[B3LYP] N1 Sc1 (P6_3mc), at the lattice parameters of InN: computed VBM–CBM gap = 4.37 eV; vs experimental value: unstrained N1 Sc1 (Fm-3m): band gap 0.9 eV
[PBE] Cu1 Sn2 Zn3 (Pmm2): computed VBM–CBM gap = 0.00 eV